| formula | space group | theory | states at the Fermi level [per eV per atom] |
|---|---|---|---|
| Zr4ZnGeC2 | P-6m2 | r²SCAN | 0.50 |